wurtzite GaN (P63mc), Rh on Ga's site, charge +2 by PBEsol (remark: from a small supercell, whose images affect the defect strongly) → distance from Rh to N (the 3 nearest N) 1.92 Å, stretching force constant between Rh and N (the 3 nearest N) 10.8 eV/Å², distance from Rh to N (the 4th nearest N) 1.95 Å, stretching force constant between Rh and N (the 4th nearest N) 10.0 eV/Å²